Simulation summary

Q: What does ωB97M-V//r2SCAN+rVV10 give for the reaction Si-H* + MgCp2 → Si-Mg(C5H5)* + CpH (ligand exchange on a hydrogen-ended surface) on Si(100)-2×1 with both atoms of every dimer capped by a single H (surface supercell of 1.18 nm²) (remark: not checked against measurements)?
A: The E_ads before reaction (negative = bound) is -0.60 eV, the E(separated products) − E(separated reactants) is 0.62 eV, the reaction energy ΔE, separated reactants → adsorbed products (before desorption) is 0.17 eV and the energy needed to release the adsorbed product into the gas phase is 0.46 eV.

Task: estimate the rev-vdW-DF2//r2SCAN+rVV10 result for the reaction O-SiMe3* + MoO2Cl2 → O-MoO2Cl* + SiMe3Cl (inhibitor's displacement; following O-H* + SiMe3(NMe2) → O-SiMe3* + HNMe2; the grafted Si is bonded to one O of the surface) on α-cristobalite SiO2(101) with 4.9 single silanols per nm² (1.63 nm² cell) (remark: not checked against measurements).
Answer: E_ads before reaction (negative = bound) -0.53 eV, E(separated products) − E(separated reactants) 0.23 eV, reaction energy ΔE, separated reactants → adsorbed products (before desorption) -0.25 eV and energy needed to release the adsorbed product into the gas phase 0.48 eV